Computed values

Crystal; Space group; Method; Result
CuGaTeSe; #9; r2SCAN+rVV10; "energy above the hull (EAH) 14 meV per atom; cohesive energy of the solid 3.52 eV/atom; theoretical density 5.85 g/cm^3; SOC-corrected formation energy -0.422 eV/atom"
RbY3F10; #225; r2SCAN; "energy above the hull (EAH) 0.0 meV per atom; cohesive energy of the solid 5.87 eV/atom; theoretical density 4.63 g/cm^3"